We ran DFT (PBEsol) on AlBN2 (P3m1) (-1.5% strain applied along the [1-100] axis) and found that its mean electron effective mass is 0.49 m_e. We ran DFT (PBE) on NaTaN2 (R-3m) and found that its mean electron effective mass is 0.62 m_e.